Simulation summary

[DFT (r2SCAN)] ordered PbSe0.5Te0.5 in No. 31 (remark: doubtful): harmonic mean of the directional hole effective masses = 0.141 m_0